Formula	Symmetry	System	Functional	Remark	Result
ordered ZnS₀.₁₂₅Se₀.₈₇₅	No. 8	-	TASK	-	computed maximum bandgap in the neighbourhood of the Fermi energy 3.029 eV; computed ε(lowest unoccupied) − ε(highest occupied) 3.029 eV
Co2HfSi2	I4/mmm	Li substituting for Hf, 1 in 5	vdW-DF-C09	doubtful: it includes the strain energy of another functional's geometry	substitution energy E_sub 2.28 eV